An Er-for-Pd substitution in tantalum palladium selenide Ta2Pd3Se8 (Pbam) (Wyckoff position 4g (0.14, 0.28, 0)) was studied in r2SCAN with HSE06 band edges (remark: 4f levels left out), where its E(+1/0) - E_VBM equals 0.83 eV and its E_CBM - E(+1/0) equals 0.41 eV.
A defect pair of a B-on-N antisite defect and a vacant N site in h-BN (P6_3/mmc) was studied in DFT-HSE06 (remark: B_N–v_N(-1) has rearranged away from the named sites), where its binding energy of the complex (positive = bound) for (B_N-Va_N)^-1 formed from B_N^-1 + Va_N^0 equals 1.82 eV.
Au on C's site in C (Fd-3m) was studied in DFT-HSE06, where its no-phonon line energy for hole trapping by the defect in charge state -1 equals 3.18 eV, its relaxation energy for hole capture in charge state -1 equals 0.15 eV, its average phonon energy for hole capture in charge state -1 equals 95 meV, its lower-bound estimate of the Huang–Rhys parameter S for hole trapping in charge state -1 equals 1.6, its classical energy barrier for hole capture by multiphonon emission at charge -1 equals 14.97 eV and its free-to-bound emission peak (radiative hole capture, initial q = -1) equals 3.03 eV.
Within DFT-r2SCAN, a (100)-oriented intermetallic ErPdSn surface (Pnma) (Er-terminated, with PdSn beneath) is found to have an E_vac − EF of 2.84 eV.
Within DFT-HSE06, a (001)-oriented BiBa2SbO6 surface (C2/m) (terminated by a half layer of Bi, with O beneath, from the bulk band edges) is found to have an ionization energy of 3.78 eV.
Within DFT-HSE06, a (110)-oriented alpha-MnMoO4-type VCrO4 surface (C2/m) (O-terminated, with O and Cr beneath, from the bulk band edges) is found to have an ionization energy of 7.49 eV.
ScPSe3 (R-3) was studied in r2SCAN+rVV10, where its monolayer strain on release from the crystal equals -0.2 %, its interlayer spacing in the crystal equals 6.49 Å and its shortest distance between atoms in adjacent layers equals 3.81 Å.
A (11-20) slab of palladium selenide Pd3Se2 (R32) (terminated by a half layer of Pd, with 2 Se beneath and, on the other side, terminated by a half layer of Pd, with 2 Pd beneath) was studied in DFT-r2SCAN, where its γ_avg equals 0.80 J m-2 and its isotropic part of the mean tensile surface stress equals 0.3 N/m.
A vacant Ga site in indium gallium phosphide In7GaP8 (F-43m) was studied in r2SCAN+rVV10 with HSE06 band edges (remark: further charges may be stable), where its photoluminescence linewidth at room temperature for recombination of a conduction-band electron with the defect in charge state -2 equals 0.20 eV.
The (001) surface of Hf4TiC5 (I4/m) (ending in Hf4TiC5 over Hf4TiC5) was studied in DFT-r2SCAN, where its mean of the two principal surface stresses (tension positive) equals 3.3 N/m.
Within r2SCAN+rVV10, the (010) surface of TlNdP2S7 (P21/c) (ending in S over TlS, from the bulk band edges) (remark: 4f levels left out) is found to have a CBM depth below vacuum of 3.34 eV.
Ta on Hf's site next to Zr on Hf's site in HfO2 (Pca21) was studied in DFT-HSE06 (remark: some electrons of Ta_Hf–Zr_Hf(-5) may be the host's own; Ta_Hf–Zr_Hf(-5) may not be converged; some electrons of Ta_Hf(-5) may be the host's own; Ta_Hf(-5) may not be converged), where its binding energy of the complex (positive = bound) for EF at the CBM equals -0.15 eV.
the vanadium oxide V6O13 (C2/m) was studied in DFT-r2SCAN, where its formation enthalpy equals -2.59 eV/atom. As measured, V6O13 (C2/m) has a formation enthalpy of -1062 kcal/mol (298 K).
SbOF3 (P2_1/c) was studied in r2SCAN+rVV10, where its shortest Sb–F distance equals 1.85 Å and its shortest Sb–O distance equals 1.95 Å.
Within DFT-r2SCAN, a (100) slab of strontium magnesium fluoride SrMgF4 (Cmcm) (SrMgF4-terminated, with SrMgF4 beneath) is found to have a Δz of surface Mg (positive away from the slab center) of -0.15 Å and a Δz of surface Sr (positive away from the slab center) of -0.11 Å.
A C-for-Sb substitution in indium antimonide InSb was studied in r2SCAN+rVV10 with HSE06 band edges, where its E(0/−1) - E_VBM equals 0.02 eV and its E_CBM - E(0/−1) equals 0.35 eV.